Simulation summary

When the (11-20) surface of In2GaAs2Sb (space group P3m1) (4.3 Å film) is calculated with PET-OMat-S (machine-learned potential), the γ_surf is 0.30 J m⁻². When Nb substituting for Zr (site 1 of 2) in HfZr2GeO8 (space group Pm) (1 in 4) is calculated with DFT-PBEsol, the net spin magnetization integrated over the cell is 1 μB. We ran DFT-PBEsol on Al substituting for Sn in SnGeO4 (space group P-421m) (1 in 4) and found that its lattice parameter a is 4.560 Å, its lattice parameter c is 6.025 Å, its mean dopant-site bond length (CN = 6) is 1.938 Å and its relative variation of the volume per atom is -2.969 %. When Zn_i^{0} in MgZn2O3 (space group #156) (biaxially strained by +0.75% in the (0001) plane ({111} in cubic notation), cell of 24 atoms, elemental reference states) is calculated with MACE-MPA-0+D3(BJ) (machine-learned potential), the E_f is 3.41 eV. We ran RPBE on the (010) surface of ordered NbAs0.5P0.5 (space group #44) (3.4 Å thick layer) (remark: doubtful: it includes the strain energy of another functional's geometry) and found that its γ_surf is 1.59 J m⁻². We ran DFT-PBEsol on Fe2Ni2Tl2TeS3 (space group #5) (remark: not the ground state) and found that its electronic density of states near the Fermi level (within about 0.4 eV) is 0.710 states/eV per atom, its degree of spin polarisation around EF is 14.58 %, its maximum site-projected spin moment is 1.658 μB and its energy relative to the composition-weighted average of FeNiTlS2 and FeNiTlTe2 in their I-4m2 forms is 3.413 meV per atom. We ran DFT-PBEsol on V_In^{0} in InAlSn2O6 (space group #146) (40 atoms per supercell) and found that its mean radial shift ⟨Δr⟩ of the defect's first neighbours (negative if inward) is 0.118 Å and its maximum atomic displacement in the host lattice is 0.747 Å. When O_i^{0} in willemite-II silicon nitride (56 atoms per supercell) is calculated with DFT-PBEsol, the maximum atomic displacement in the host lattice is 0.528 Å. We ran DFT (LDA) on Cs4SnGeI7Cl5 (space group #1) (remark: doubtful: it includes the strain energy of another functional's geometry) and found that its energy relative to the composition-weighted average of Cs4SnGeCl12 and Cs4SnGeI12 in their R-3m forms is 27.72 meV per atom. We ran DFT-PBEsol on a (110) film of CuZnO2 (approximately 8 Å in thickness, {110}-oriented in the parent tetragonal frame, germanium in place of the outermost copper) and found that its computed bandgap is 0.39 eV. When Nb2S5 (space group #59) is calculated with r2SCAN+D3(BJ), the volume is 27.7 Å^3/atom. When the (001) surface of rock salt rubidium bromide (17.0 Å thick layer) is calculated with DFT-PBE, the conduction band minimum below the vacuum level is 1.65 eV.